Task: estimate the PET-MAD-S 1.6 (machine-learned potential) result for ordered Cd0.5Hg0.5S (R3m) (+0.5% strain applied along the [11-20] axis) (remark: without LO-TO splitting).
Answer: highest zone-center phonon 289 cm⁻¹

Task: estimate the PBE result for marcasite iron ditelluride (Pnnm) (+1% strain applied along the [010] axis) (remark: without LO-TO splitting).
Answer: highest zone-center phonon 262 cm⁻¹

Task: estimate the MACE-MPA-0+D3(BJ) (machine-learned potential) result for arsenic trichloride (P212121) (remark: without LO-TO splitting).
Answer: highest zone-center phonon 406 cm⁻¹

Q: What does rev-vdW-DF2 give for 2H graphite (carbon) (+1% equibiaxial strain in (0001)) (remark: without LO-TO splitting)?
A: The highest zone-center phonon is 1509 cm⁻¹.
Measurements on unstrained C (hexagonal graphite, P63/mmc) find a highest zone-centre phonon of 1588 cm⁻¹ (298 K, E1u mode, infrared-active, infrared reflectance).